Calculated properties

The neutral V$_\text{Zn}$ defect (next to 3 S and 1 Se) in Zn$_{2}$SSe (R3m) (28 atoms/cell) was studied in PBE+D4 (remark: doubtful), where its net spin moment of the cell equals 0.000 μB.

The As$_\text{Se}$ defect (site 1 of 3) in HfZrSSe$_{3}$ (P3m1) (sublattice concentration 1/12) was studied in r2SCAN+rVV10 (remark: doubtful), where its net spin moment of the cell equals 0.313 μB and its largest spin moment on one atom equals 0.063 μB.

The Cu$_\text{Mg}$ defect (site 2 of 3) in Mg$_{5}$ZnO$_{6}$ (C2/m) (20% Cu substitution) was studied in DFT-PBEsol, where its net spin moment of the cell equals 1 μB and its largest spin moment on one atom equals 0.570 μB.

Within DFT-PBE, the P$_\text{O}$ defect in HCaOCl (P6$_{3}$mc) (12.5% P substitution) is found to have a net spin moment of the cell of 1 μB and a largest spin moment on one atom of 0.350 μB.

A neutral Al-on-P antisite (site 5 of 6) in GaAl5P6 (P3m1) (36-atom cell) was studied in PBE+D3 (remark: doubtful), where its net spin moment of the cell equals 0.253 μB and its largest spin moment on one atom equals 0.083 μB.

Within DFT-PBE, the neutral V$_\text{Te}$ defect (site 2 of 2) in Mg$_{5}$Se$_{2}$Te$_{3}$ (C2/m) (40 atoms/cell) (remark: doubtful) is found to have a net spin moment of the cell of 0.497 μB and a largest spin moment on one atom of 0.009 μB.

Within DFT (LDA), a neutral C interstitial in 4H-SiC (P63mc) (72-atom cell) (remark: doubtful: the moment doesn't fit the electron count, so bands are partly filled on this k-mesh) is found to have a net spin moment of the cell of 0.667 μB and a largest spin moment on one atom of 0.364 μB.

Within DFT-r2SCAN, the neutral Na$_\text{As}$ defect in NaZnAs (P4/nmm) (24-atom simulation cell, +2.25% equibiaxial strain parallel to (001)) (remark: doubtful) is found to have a net spin moment of the cell of 0.222 μB and a largest spin moment on one atom of 0.010 μB.

Within PW91, the Cd$_\text{In}$ defect (site 1 of 3) in In$_{3}$AlO$_{6}$ (R3) (sublattice concentration 1/12) (remark: doubtful: a missing or small moment may come from starting with too little spin, or none) is found to have a net spin moment of the cell of 0.000 μB and a largest spin moment on one atom of 0.000 μB.

The Zr$_\text{Ta}$ defect in cubic Laves phase TaCo$_{2}$ (sublattice concentration 1/8) was studied in DFT-PBE (remark: doubtful), where its net spin moment of the cell equals 5.742 μB.

Within DFT-PBEsol, Ag substituting for Mg (site 1 of 2) in MgS (P63mc) (1 in 16) (remark: doubtful: the moment doesn't fit the electron count, so bands are partly filled on this k-mesh) is found to have a net spin moment of the cell of 0.838 μB and a largest spin moment on one atom of 0.175 μB.

The Al$_\text{Si}$ defect in GeSi$_{2}$O$_{6}$ (C2) (sublattice concentration 1/8) was studied in DFT-r2SCAN, where its net spin moment of the cell equals 1 μB and its largest spin moment on one atom equals 0.206 μB.

The neutral Ga$_\text{Te}$ defect (site 1 of 2) in InGa$_{3}$Te$_{2}$Se$_{2}$ (P3m1) (32 atoms/cell) was studied in r2SCAN+D3(BJ)-ATM (remark: doubtful: the moment doesn't fit the electron count, so bands are partly filled on this k-mesh), where its net spin moment of the cell equals 0.778 μB and its largest spin moment on one atom equals 0.097 μB.

Within DFT (LDA), the Bi$_\text{Si}$ defect (site 2 of 2) in Ge$_{3}$Si$_{3}$N$_{8}$ (C2) (sublattice concentration 1/6) (remark: doubtful: the moment doesn't fit the electron count, so bands are partly filled on this k-mesh) is found to have a net spin moment of the cell of 0.778 μB and a largest spin moment on one atom of 0.104 μB.

The neutral H$_\text{i}$ defect in zinc-blende GaP (F-43m) (32 atoms/cell) was studied in DFT (LDA) (remark: doubtful: the moment doesn't fit the electron count, so bands are partly filled on this k-mesh), where its net spin moment of the cell equals 0.537 μB and its largest spin moment on one atom equals 0.156 μB.

Within DFT-PBEsol, the neutral V$_\text{Zn}$ defect in MgZnO$_{2}$ (P3m1) (36 atoms/cell) is found to have a net spin moment of the cell of 2 μB and a largest spin moment on one atom of 0.231 μB.

Within DFT-r2SCAN, a neutral Ti vacancy in cubic SrTiO3 (Pm-3m) (35-atom cell) (remark: doubtful) is found to have a net spin moment of the cell of 4 μB.

The neutral Vac$_\text{O}$ defect (site 4 of 5) in NbVO$_{5}$ (Cc) (28 atoms/cell) was studied in DFT-PBE, where its net spin moment of the cell equals 1.999 μB.

The F$_\text{O}$ defect (next to 2 Ta) in YTaO$_{4}$ (P2$_{1}$) (6.25% F substitution) was studied in DFT-PBEsol, where its net spin moment of the cell equals 0.940 μB and its largest spin moment on one atom equals 0.212 μB.

Se substituting for Cl in α-MgCl2 (R-3m) (under +2% of biaxial strain in the (0001) plane, 3.12% Se) was studied in PBE+D3(BJ), where its net spin moment of the cell equals 0.998 μB and its largest spin moment on one atom equals 0.477 μB.

Within DFT-PBE, the neutral V$_\text{Mg}$ defect in wurtzite MgTe (36 atoms/cell) is found to have a net spin moment of the cell of 2 μB and a largest spin moment on one atom of 0.201 μB.

The Mn$_\text{Ti}$ defect (site 1 of 3) in Ti$_{3}$NbCN$_{3}$ (R3m) (sublattice concentration 1/12) was studied in HSEsol, where its net spin moment of the cell equals 3.771 μB and its largest spin moment on one atom equals 3.833 μB.

Within DFT (LDA), the Te$_\text{Br}$ defect in HgBrI (P-4m2) (25% Te substitution) (remark: doubtful: the moment doesn't fit the electron count, so bands are partly filled on this k-mesh) is found to have a net spin moment of the cell of 0.787 μB and a largest spin moment on one atom of 0.240 μB.

The neutral V$_\text{O}$ defect (site 3 of 3) in BaSr$_{4}$O$_{5}$ (Immm) (30 atoms/cell) was studied in DFT-PBEsol, where its net spin moment of the cell equals 0.095 μB and its largest spin moment on one atom equals 0.003 μB.

Within DFT-PBE, the neutral Cd$_\text{Te}$ defect (next to 3 Ni and 3 Ti) in a sheet of CdNiTiTe$_{4}$ (28 atoms/cell) (remark: doubtful) is found to have a net spin moment of the cell of 0.457 μB and a largest spin moment on one atom of 0.279 μB.

Within DFT-PBEsol, As substituting for Se in Mg2CdSe2S (Cmc21) (25% As) is found to have a net spin moment of the cell of 1 μB and a largest spin moment on one atom of 0.292 μB.

Vanadium incorporated on the hafnium sublattice (site 2 of 2) in Hf$_{2}$GeSiO$_{8}$ (I-4) (sublattice concentration 1/4) was studied in DFT-PBEsol, where its net spin moment of the cell equals 1 μB and its largest spin moment on one atom equals 1.012 μB.

The Pb$_\text{Hf}$ defect (next to 3 C and 3 N) in CrHf$_{2}$CN$_{2}$ (P3m1) (12.5% Pb substitution) was studied in DFT-HSE06, where its net spin moment of the cell equals 10 μB and its largest spin moment on one atom equals 2.443 μB.

The N$_\text{O}$ defect (next to 2 Ta) in TaNbO$_{5}$ (Pm) (sublattice concentration 1/20) was studied in DFT-PBEsol, where its net spin moment of the cell equals 1 μB and its largest spin moment on one atom equals 0.557 μB.

Within DFT-PBEsol, the neutral Pt$_\text{i}$ defect in vacancy-ordered double perovskite Cs$_{2}$PtI$_{6}$ (36 atoms/cell) (remark: doubtful) is found to have a net spin moment of the cell of 0.246 μB and a largest spin moment on one atom of 0.032 μB.

Within r2SCAN+rVV10, the As$_\text{Se}$ defect in MoSSe (P-6m2) (sublattice concentration 1/8) (remark: doubtful: the moment doesn't fit the electron count, so bands are partly filled on this k-mesh) is found to have a net spin moment of the cell of 0.875 μB and a largest spin moment on one atom of 0.128 μB.

The Cr$_\text{Ni}$ defect in Ni$_{2}$AlO$_{4}$ (I4$_{1}$/amd) (sublattice concentration 1/8) was studied in DFT-PBE (remark: not the ground state), where its net spin moment of the cell equals 0.934 μB.